Calculated properties

ordered Sn$_{0.4375}$Si$_{0.0625}$Ge$_{0.5}$ in P1, triclinic by r2SCAN meta-GGA → a 4.277 angstrom, lattice constant b 7.419 angstrom, length of lattice vector c 14.64 angstrom
cubic Rb$_{3}$Bi, (110) surface plane, 9.5 Å thick by r²SCAN+SOC (remark: doubtful: it includes the strain energy of another functional's geometry) → surface formation energy 0.24 J m-2